Calculated properties

Crystal & System & Functional & Remark & Bader charge on C in the core-hole state, including the charge of the hole [e] & Core-hole-induced increase in the adsorbate's Bader electron count (overestimates CT) \\
\hline
hydroxylated α-cristobalite SiO₂(101) (single silanols, 4.9 OH/nm²) & C atom (in C10H10LaO3; bonded to H and 2 C; C-C 1.38 to 1.49 Å) of the adsorbed product of the step O-La(C5H5)2* + O3 → O-La(C5H5)(C5H5O3)* (earlier: LaCp3 binds at O-H and loses Cp as CpH), areal coverage of 0.61 per square nanometer & r2SCAN on r2SCAN+rVV10 geometries & the product may have lower forms; less sure, as electrons probably drifted into a level that the hole pulls down & -1.25 & 0.14 \\